r2SCAN meta-GGA predicts that Ti2Co2Ga in P4/mbm has a minimum Ti–Co interatomic distance of 2.42 Å and a minimum Co–Ga interatomic distance of 2.64 Å. r2SCAN meta-GGA gives Ca5Rh in C2/m a minimum Ca–Rh interatomic distance of 2.87 Å and a minimum Ca–Ca interatomic distance of 3.36 Å. r2SCAN meta-GGA predicts that Rb2K3TlF6 in C2/m has a minimum K–F interatomic distance of 2.67 Å, a minimum Tl–F interatomic distance of 2.77 Å and a minimum Rb–F interatomic distance of 2.78 Å. r2SCAN+rVV10 gives C5H5AuClNO in P-1 a minimum N–H interatomic distance of 1.01 Å, a minimum H–C interatomic distance of 1.08 Å, a minimum N–C interatomic distance of 1.31 Å, a minimum C–O interatomic distance of 1.34 Å, a minimum C–C interatomic distance of 1.36 Å and a minimum Au–C interatomic distance of 1.97 Å. r2SCAN+rVV10 predicts that K2NaSbSe4 in I-42m has a minimum Sb–Se interatomic distance of 2.50 Å, a minimum Na–Se interatomic distance of 2.94 Å and a minimum K–Se interatomic distance of 3.30 Å. r2SCAN+rVV10 predicts that CsBr4Cl in I4_1/amd has a minimum Br–Br interatomic distance of 2.43 Å, a minimum Br–Cl interatomic distance of 2.75 Å and a minimum Cs–Br interatomic distance of 3.63 Å. r2SCAN meta-GGA gives Sr2AgO2Cl in R-3m a minimum Ag–O interatomic distance of 2.04 Å, a minimum Sr–O interatomic distance of 2.40 Å and a minimum Sr–Cl interatomic distance of 3.14 Å. r2SCAN+rVV10 predicts that Sr5Al2Sb6 in Pnma has a minimum Al–Sb interatomic distance of 2.66 Å, a minimum Sb–Sb interatomic distance of 2.90 Å and a minimum Sr–Sb interatomic distance of 3.18 Å. r2SCAN meta-GGA gives Sc2Rh3Al in P4/mmm a minimum Rh–Al interatomic distance of 2.64 Å and a minimum Sc–Rh interatomic distance of 2.75 Å. r2SCAN meta-GGA predicts that Ca2Pd5Ga5 in Pmmm has a minimum Pd–Ga interatomic distance of 2.55 Å and a minimum Ca–Pd interatomic distance of 2.92 Å. r2SCAN meta-GGA gives IrPS in Pca2_1 a minimum P–S interatomic distance of 2.18 Å and a minimum Ir–P interatomic distance of 2.33 Å. r2SCAN+rVV10 gives C8H7NO2S in P2_1/c a minimum C–H interatomic distance of 1.08 Å, a minimum C–N interatomic distance of 1.16 Å, a minimum C–C interatomic distance of 1.38 Å and a minimum O–S interatomic distance of 1.43 Å. r2SCAN meta-GGA gives Ba2Pd6AsP in R-3m a minimum Pd–P interatomic distance of 2.34 Å, a minimum Pd–As interatomic distance of 2.50 Å and a minimum Ba–Pd interatomic distance of 3.34 Å. r2SCAN meta-GGA gives CsCaInO3 in Cmcm a minimum In–O interatomic distance of 2.04 Å, a minimum Ca–O interatomic distance of 2.19 Å and a minimum Cs–O interatomic distance of 3.02 Å. r2SCAN meta-GGA gives TiCoCuZn in F-43m a minimum Co–Zn interatomic distance of 2.56 Å, a minimum Ti–Co interatomic distance of 2.56 Å and a minimum Ti–Cu interatomic distance of 2.56 Å. r2SCAN+rVV10 gives Rb2TlTaS4 in I-4 a minimum Ta–S interatomic distance of 2.28 Å, a minimum Tl–S interatomic distance of 3.01 Å and a minimum Rb–S interatomic distance of 3.19 Å. r2SCAN+rVV10 gives Rb5TlS4 in Pmmn a minimum Tl–S interatomic distance of 2.58 Å and a minimum Rb–S interatomic distance of 3.24 Å. r2SCAN meta-GGA gives CaCoNi2Ga4 in R-3m a minimum Ni–Ga interatomic distance of 2.44 Å, a minimum Co–Ga interatomic distance of 2.46 Å and a minimum Ca–Ga interatomic distance of 3.06 Å. r2SCAN meta-GGA gives LaPd6Pt6 in Immm a minimum Pd–Pt interatomic distance of 2.65 Å, a minimum Pt–Pt interatomic distance of 2.65 Å, a minimum Pd–Pd interatomic distance of 2.76 Å and a minimum La–Pd interatomic distance of 3.14 Å. r2SCAN meta-GGA predicts that BaNi3Sb2 in C2/m has a minimum Ni–Ni interatomic distance of 2.29 Å, a minimum Ni–Sb interatomic distance of 2.44 Å and a minimum Ba–Sb interatomic distance of 3.49 Å. r2SCAN meta-GGA gives GdCdSbO in P4/nmm a minimum Gd–O interatomic distance of 2.34 Å and a minimum Cd–Sb interatomic distance of 2.90 Å. r2SCAN meta-GGA predicts that ScCoSn3 in Cmmm has a minimum Co–Sn interatomic distance of 2.37 Å and a minimum Sc–Sn interatomic distance of 3.22 Å. r2SCAN meta-GGA gives Cu4OF6 in P1 a minimum Cu–F interatomic distance of 1.89 Å and a minimum Cu–O interatomic distance of 1.91 Å. r2SCAN+rVV10 predicts that EuPaAs2 in R-3m has a minimum Pa–As interatomic distance of 2.90 Å and a minimum Eu–As interatomic distance of 3.04 Å. r2SCAN meta-GGA gives CrPt6Au in P4/mmm a minimum Cr–Pt interatomic distance of 2.73 Å, a minimum Pt–Pt interatomic distance of 2.73 Å and a minimum Pt–Au interatomic distance of 2.78 Å. r2SCAN meta-GGA predicts that Zr2V12P7 in P-6 has a minimum V–P interatomic distance of 2.34 Å and a minimum Zr–P interatomic distance of 2.74 Å. r2SCAN meta-GGA predicts that Rb2UTe3O12 in R-3m has a minimum Te–O interatomic distance of 1.93 Å, a minimum U–O interatomic distance of 2.15 Å and a minimum Rb–O interatomic distance of 3.18 Å. r2SCAN meta-GGA predicts that CaLaB12 in P4/mmm has a minimum B–B interatomic distance of 1.66 Å, a minimum Ca–B interatomic distance of 3.04 Å and a minimum La–B interatomic distance of 3.05 Å. r2SCAN meta-GGA gives V6FeSi in Pm-3 a minimum V–V interatomic distance of 2.29 Å, a minimum V–Fe interatomic distance of 2.59 Å and a minimum V–Si interatomic distance of 2.61 Å. r2SCAN meta-GGA gives KBS2O8 in P4/ncc a minimum S–O interatomic distance of 1.43 Å, a minimum B–O interatomic distance of 1.47 Å and a minimum K–O interatomic distance of 2.79 Å. r2SCAN meta-GGA gives Tl2HgSiF6 in C2/m a minimum Si–F interatomic distance of 1.70 Å, a minimum Tl–F interatomic distance of 2.70 Å and a minimum Hg–F interatomic distance of 3.23 Å. r2SCAN+rVV10 predicts that Mg(IO3)Cl in Cmce has a minimum I–O interatomic distance of 1.83 Å, a minimum Mg–O interatomic distance of 2.07 Å and a minimum Mg–Cl interatomic distance of 2.49 Å.